DFT results

orthorhombic Nb₂Te₅ in Cmcm / r2SCAN+rVV10 / formation enthalpy -0.3 eV atom⁻¹
triclinic Al₂MoSe₄ in P1 / r2SCAN+rVV10 / formation enthalpy -0.8 eV atom⁻¹
monoclinic Pb₂ZrO₅ in P2₁/m / r2SCAN+rVV10 / formation enthalpy -2.1 eV atom⁻¹
hexagonal WGaSi in P6₁22 / r²SCAN / formation enthalpy -0.1 eV atom⁻¹
tetragonal Zr₂W₃B₃ in P4/mbm / r²SCAN / formation enthalpy -0.4 eV atom⁻¹
TaCoSi2 in Cmcm / r²SCAN / formation enthalpy -0.5 eV atom⁻¹
orthorhombic Cu₂ZrO₄ in Imma / r²SCAN / formation enthalpy -1.8 eV atom⁻¹
monoclinic ordered Ba₂Te₀.₅S₂.₅ in C2/m / r2SCAN+rVV10 / formation enthalpy -1.8 eV atom⁻¹
Mn4GeSe2 in P-3m1 / r²SCAN / formation enthalpy -0.6 eV atom⁻¹
monoclinic Y₂MoN₃ in C2/m / r²SCAN / formation enthalpy -1.5 eV atom⁻¹
orthorhombic Y₂MoN₄ in Pnma / r²SCAN / formation enthalpy -1.3 eV atom⁻¹
cubic TiV₆Ga in F4₁32 / r²SCAN / formation enthalpy -0.1 eV atom⁻¹
monoclinic Tl₃ScO₃ in C2/m / r²SCAN / formation enthalpy -1.7 eV atom⁻¹
Cu2Mg2O3 in Pmn21 / r²SCAN / formation enthalpy -1.9 eV atom⁻¹
orthorhombic Y₇Ge in Cmcm / r²SCAN / formation enthalpy -0.3 eV atom⁻¹
triclinic Bi₂ZrO₅ in P1̄ / r2SCAN+rVV10 / formation enthalpy -2.2 eV atom⁻¹